crystal  symmetry  functional  degree of spin polarization of the current [%]
Sc3Br7Cl  Cm  r2SCAN+rVV10  100